1. adsorbate-free GaAs(110) at an in-plane lattice strain of −1.5%, reaction PH3(g) → PH2* + H* (dissociative adsorption; PH2 goes to the Ga atom and H to the As atom) at two bonded surface atoms (bare Ga and bare As), 1.31 nm² surface cell: RPBE//r²SCAN+rVV10 (remark: not checked against measurements) adsorption energy before reaction (negative if bound) -0.18 eV, product energy referenced to the separated reactants 0.09 eV
2. baddeleyite-type hafnium oxide, O-site vacancy neighboring a Lu substitutional on Hf, charge 0, spin 1/2, on the O site with 3 Hf at a mean 2.08 Å, about C1 symmetry, nucleus: Hf with 6 O at 2.04 to 2.23 Å, 3.44 Å from the atom with the most spin: r²SCAN on HSE06 geometries (remark: hardly checked against measurements for such a metal; the orbital term is left out, and may be large; the isotropic part lacks core polarization) A_iso(¹⁷⁷Hf) 82.1 MHz, ¹⁷⁷Hf dipolar HFC A_dip (A∥ = A_iso + 2A_dip) 9.54 MHz
3. ordered Hf₀.₅Zr₀.₅O₂ (Pc), Ta substitutional on Hf neighboring a Sc substitutional on Hf, polar orthorhombic phase, Hf and Zr in alternate (001) planes, charge +1, spin 1/2, about C1 symmetry, nucleus: Hf with 7 O at 2.04 to 2.25 Å, 2.25 Å from the atom with the most spin: HSE06 (remark: the isotropic part lacks core polarization) principal component of A(¹⁷⁷Hf) with the smallest absolute value -14.1 MHz, hafnium-177 hyperfine interaction tensor eigenvalue with the middle absolute value -15.2 MHz, largest-magnitude principal value of the ¹⁷⁷Hf hyperfine tensor -16.5 MHz
4. cubic yttrium oxide (Ia-3), Zr substitutional on Y neighboring a Hf substitutional on Y, charge +1, spin 1/2, on the Y site with 6 O at a mean 2.28 Å and the Y site with 6 O at a mean 2.28 Å, about C1 symmetry, nucleus: Hf with 6 O at 2.09 to 2.13 Å, part of the defect, 4.04 Å from the atom with the most spin: DD-PBE0 on HSE06 geometries integrated spin magnetization in the atom's Voronoi volume 0.007 electrons